Simulation summary

FeNi14Si (space group P4/mmm), neutral nickel vacancy (V_Ni) (site 4 of 5), supercell size: 32 atoms by r2SCAN+rVV10 => density of states N(E) averaged over approximately EF ± 0.4 eV 0.924 states/eV per atom, DOS spin polarization near EF -62.16 %, net spin magnetisation per cell 22.84 Bohr magnetons, maximum local spin moment 3.175 Bohr magnetons